First-principles data

| formula | space group | case | theory | QP energy gap E$_g$ from HSE06-based G0W0 [eV] | smallest direct QP gap between same-spin bands from one-shot GW on HSE06 [eV] | splitting between majority- and minority-spin conduction band edges in HSE06-based G0W0 [eV] | VBM spin splitting (G0W0, HSE06 starting point) [eV] |
|---|---|---|---|---|---|---|---|
| VSbO4 | I41md | start: HSE06 | G0W0@HSE06 | 2.14 | 2.79 | 0.33 | 2.12 |